- non-crystalline SiO₂ with 4.1 surface OH groups per square nanometer, reaction O-H* + MoO2Cl2 → O-MoO2Cl* + HCl at a full inhibitor layer of (3-aminopropyl)triethoxysilane (bound by APTES + H* → SiC7H18NO2* + C2H6O; 1.4 per nm²), 1.45 nm² cell: HSE06-D3(BJ)//r²SCAN+rVV10 (remark: not checked against measurements; one patch of a glass that a learned potential made; the separated products may be too high; the slab has a lower form) net reaction energy with reactants and products at infinite separation -0.19 eV
- one Cl atom replacing one O atom in a-InGaZnO₄ at a reduced density of 5.24 g/cm³, Fermi level at the conduction band minimum, against ½Cl2 and ½O2: r²SCAN (remark: a learned potential made the glass; not checked against measurements; some of its traps are shallow in r2SCAN, and may ionise in a larger cell) standard deviation of the formation energy over sites, charge state -1 0.45 eV
- gaseous AlCl2(NCO)⁺, doublet, cation of: dichloro(isocyanato)aluminium: ωB97X-D3(BJ) Hirshfeld partial charge on aluminum 0.72 e, Hirshfeld partial charge on each chlorine atom -0.06 e, Hirshfeld charge on the isocyanato ligand 0.40 e, unpaired spin population on aluminum from Hirshfeld analysis 0.01, per-atom Cl Hirshfeld spin population 0.03, Hirshfeld spin population on the isocyanato ligand 0.92
- fluorinated α-Al2O3(1-102), with 8.2 terminal F and 8.2 bridging F per nm², recoil ejection of F from the surface, kick along the outward normal to the F atom, which has 1 F-Al bond to the surface and lies 0.01 Å below the highest atom, 1.22 nm² cell at 0 K: r²SCAN+rVV10 on r²SCAN geometries (remark: not checked against measurements) E_removal (neutral F to infinite separation, unrelaxed) 7.05 eV
- an isolated pair of neutral Sb and Os atoms, lowest electronic state found, relative to the separate atoms: scalar-relativistic ωB97M-V (remark: not checked against measurements; lacks spin-orbit coupling, which matters here) pair interaction energy at an interatomic distance of 1.8 Å 6.315 eV, pair interaction energy at an interatomic distance of 2 Å 0.314 eV, pair interaction energy at an interatomic distance of 2.2 Å -1.643 eV
- amorphous 1:2:1 indium-gallium-zinc oxide, Zn atom (bonded to 3 O; to 4 O without the defect; 1.91 Å from the defect) at an O vacancy (charge 0; the missing O was bonded to 1 In, 2 Ga and 1 Zn; nearest metals Ga at 1.6 Å, In at 1.6 Å, Zn at 1.9 Å, Ga at 3.2 Å and Ga at 3.2 Å): r²SCAN (remark: not checked against measurements; a learned potential made the glass; includes a lasting rearrangement of the glass; with the core hole its sign may differ) ΔEB(Zn 1s, initial state) with respect to the pristine-film Zn average 0.32 eV, Zn 1s binding energy shift without final-state effects, relative to the same atom in the absence of the defect 0.74 eV
- bare W(110), reaction [C5H7O2]* + MoOF4 → F* + [C5H7O2]MoOF3* at a full inhibitor layer of acetylacetone (enol) (bound by Hacac → C5H7O2* + ½ H2; 2.7 per nm²), 1.48 nm² cell: rev-vdW-DF2//r²SCAN+rVV10 (remark: not checked against measurements; an unconfirmed saddle; the adsorbed precursor is ionized, so this holds only at about one per cell) reaction barrier from the adsorbed state 1.01 eV
- Cl₂ adsorbed on H-terminated Si(110), with one H on each top Si atom, coverage 0.80 per nm², intact: ωB97M-V//r²SCAN+rVV10 (remark: not checked against measurements; at best metastable, as a reacted form is lower in r2SCAN+rVV10) ΔE_ads (negative means binding) -0.14 eV
- clean Mo(110), bis(acetylacetonato)dioxomolybdenum adsorbed on a full inhibitor layer of bis(dimethylamino)dimethylsilane (bound by SiMe2(NMe2)2 → SiC6H17N2* + ½ H2; 2.0 per nm²), less one molecule per cell,, 1.54 nm² cell, gas at 10 Pa: transition-state theory on optB88-vdW//r²SCAN+rVV10 (remark: not checked against measurements; with estimated vibrations) common logarithm of the fraction of sites occupied by the intact molecule at equilibrium at 250 °C, disregarding reactions 0.0
- the reaction Ru(tmm)(CO)3* → Ru(tmm)(CO)2* + CO* on Ru(10-11), tmm: trimethylenemethane: optB88-vdW//rev-vdW-DF2 (remark: this method puts whole depositions too far uphill) reaction energy relative to isolated adsorbed species, without coadsorbate interactions -0.88 eV
- wurtzite Al0.75Sc0.25N with La on 2.08% of the cation sites, stress-free, one quasi-random Al35Sc12LaN48 cell, lowest unconstrained path found for polarization reversal in 48 formula units: HSE06 on r²SCAN+rVV10 geometries calculated bandgap (at the transition state) 3.97 eV
- ZrO₂ (polar orthorhombic Pca2₁) doped with Ca on 3.12% of the cation sublattice and charge-balanced by vacancies on 1.56% of O sites, (111) film at 0% biaxial strain, one quasi-random Zr31CaO63 cell, uniform polarization reversal through the tetragonal structure: HSE06 on r²SCAN+rVV10 geometries calculated bandgap (at the transition state) 5.35 eV
- tungstic oxide (space group P2₁/c), hafnium-on-tungsten substitution (Hf_W): r²SCAN (remark: this charge state isn't settled) μ_Hf in the PAW sphere at defect charge state q = +1 -0.02 μB
- free-standing (011) slab of polar orthorhombic (Pca21) HfO₂ with 8 cation layers, polar axis c, with 1 × (O replaced by NH) on each face per 37 Å² cell: r²SCAN+rVV10 (remark: not checked against measurements) energy of the parent bulk crystal relative to the bulk monoclinic (P21/c) phase 44.8 meV per cation
- amorphous In-Ga-Zn oxide (In:Ga:Zn = 4:1:1), In atom (bonded to 5 O at 2.06 to 2.24 Å), defect-free, quenched sample 1: r²SCAN with semicore states (remark: such values missed their lab check, which had only other elements; a learned potential made the glass) indium-115 quadrupolar coupling C_Q 315 MHz
- gas-phase reaction Zr(MeCp)Et3 → Zr(MeCp)HEt2 + C2H4: CCSD(T)//ωB97M-V (remark: not checked against measurements; the saddle lies below the separated products) ΔH‡ (298 K), one step 94.6 kJ/mol